Calculated properties

When C3Hf2Ta2 [#12] is calculated with r2SCAN, from the optical spectrum, the plasma energy of the free electrons is 4.04 eV.
We ran DFT-r2SCAN on NdS6Tm3 [#11] (remark: 4f moments left out) and found that its magnetic moment is 0.00 μB per atom.
When MgN2Zr [#166] is calculated with DFT-r2SCAN, the density is 5.20 g/cm³, the energy above competing phases is 11 meV/atom and the cohesive energy is 5.84 eV/atom.
When SiTc (P213) is measured, the density is 7.848 g/cm³ (X-ray). When FeSi-type SiTc is calculated with DFT-r2SCAN, the density is 7.84 g/cm³, the energy above competing phases is -17 meV/atom, the cohesive energy is 5.99 eV/atom and the states at Fermi level is 0.68 per eV per atom.
When SrMn2O(PO4)2 [C2] (temperature: 300, mass of: Sr, mass: 226.0) is calculated with Boltzmann equation in r2SCAN+U, with Sr's mass set to 226, the mean width of the phonons, as a share of their frequency, at 300 K by the Boltzmann equation in r2SCAN+U, with one element's mass changed is 2.49 %, the share of the lattice thermal conductivity that is tunnelling between modes at 300 K by the Boltzmann equation in r2SCAN+U, with one element's mass changed is 14.34 %, the share of the heat-carrying phonons' scattering that is by four-phonon collisions at 300 K by the Boltzmann equation in r2SCAN+U, with one element's mass changed is 19.9 % and the free path beyond which half of the heat is carried at 300 K by the Boltzmann equation in r2SCAN+U, with one element's mass changed is 8.7 nm.
When BaO3Zn2 [#71] (gap: HSE06, wavelength: 589, thickness: 500) is calculated with r2SCAN with independent particles and HSE06's gap, at long wavelengths, the long-wave refractive index by independent particles is 2.00 and the long-wave birefringence by independent particles is 0.010.
We ran DFT-r2SCAN on Ir5In2Sn5 [I4mm] and found that its bulk modulus is 155 GPa.
When Ag3Cl7Pb2 [#8] is calculated with r2SCAN+rVV10, the magnetic moment is 0.00 μB per atom.